rhombohedral Ba<sub>8</sub>IrSr<sub>6</sub> [R-3, no. 148], Rb replacing Ba (RbBa) (12-fold site), 1 out of 16 by optB88-vdW => electronic DOS in a window of about ±0.4 eV centered on the Fermi energy 0.954 states/eV per atom
BaPtAl6 [P4/mmm] by rSCAN => electronic DOS in a window of about ±0.4 eV centered on the Fermi energy 0.289 states/eV per atom
cubic CuPt<sub>7</sub> [Fm-3m, no. 225] by r²SCAN+SOC => electronic DOS in a window of about ±0.4 eV centered on the Fermi energy 1.067 states/eV per atom
cubic Nb<sub>9</sub>Ta<sub>7</sub> [Pm-3m, no. 221] by r²SCAN-L => electronic DOS in a window of about ±0.4 eV centered on the Fermi energy 1.399 states/eV per atom